First-principles data

[r2SCAN meta-GGA] Y2SiS in #123: density = 4.264 g/cm^3, ⟨dNN⟩ = 2.847 Å, unit-cell edge length a = 4.034 Å, lattice parameter c = 5.695 Å, average S-site bond length (6 nearest neighbors) = 2.851 Å
[r²SCAN+D3(BJ)] HfZr2S2Se4 in P3m1, -1.5% biaxial strain in the (0001) plane: εzz (z normal to the (0001) plane) = 0.650 %
[rVV10] W4Se5Te3 in P3m1: shear modulus (VRH average) = 32.08 GPa, polycrystalline Young's modulus (Hill) = 78.53 GPa, elastic modulus C11 = 155.1 GPa, elastic modulus C12 = 31.90 GPa, elastic modulus C13 = 14.13 GPa
[DFT (PBEsol)] ilmenite-type MnNiO3 in #148, (0001) biaxial strain, ε = -3%: net spin moment = 0.2 μ_B/atom [experimental value: unstrained MnNiO3 (R-3): saturation moment per atom = 0.088 μB (298 K, room temperature, not ground state)]
[DFT (PBEsol)] TiSiS4 in #141: calculated Eg = 0.8 eV
[r2SCAN meta-GGA] CoAg5 in #65 (remark: not the ground state): formation energy = 0.2 eV per atom
[TPSS] PdNiCuSi in #119: average volume per atom = 12 Å3/atom
[SOGGA11] Ga2AlPAs2 in #8: hole effective mass (harmonic mean over directions) = 0.189 m_e
[r2SCAN meta-GGA] SrBiBO4 in #12 (remark: without LO-TO splitting): ω_max(Γ) = 1320 cm^-1
[r²SCAN-L] Sc3Ni2Zn in #123, (100) biaxial strain, ε = -2.4%: DOS within ~0.2 eV of EF = 0.638 states/eV per atom, strain-induced change in total energy = 10.26 meV per atom, average in-plane stress (σxx + σyy)/2 (tensile > 0) = -3.528 GPa
[r2SCAN meta-GGA] V2In in #139, +3% strain applied along the [001] axis: mean ε_trans = -0.731 %
[WC] Sc2InN3 in #11 (remark: doubtful: it includes the strain energy of another functional's geometry): formation energy = -1.5 eV per atom
[PET-OMat-S+D3(BJ) (machine-learned potential)] MgAlNS in #123: elastic modulus C44 = 100.3 GPa, Poisson's ratio (Voigt–Reuss–Hill average) = 0.189, aggregate compressional wave velocity VP = 8.994 km/s, polycrystalline shear wave velocity = 5.572 km/s, Debye temperature from elastic wave velocities = 787.0 K
[DFT (PBEsol)] InGaSc2N4 in R3m: static dielectric constant ε0 = 13
[Stillinger-Weber (force field)] CdHgZn4Se2Te4 in #5: K0 = 54 GPa
[SCAN] LuB2C2 in #127: formation energy = -0.5 eV per atom